crystal  space group  system  functional  Voronoi atomic spin population ρ [electrons]
wurtzite AlN  P63mc  Si on Al's site next to Ti on Al's site, charge 0, spin 1, about C1 symmetry, nucleus: Si with 4 N at 1.72 to 1.79 Å, part of the defect, 3.17 Å from the atom with the most spin  r2SCAN on HSE06 geometries  0.016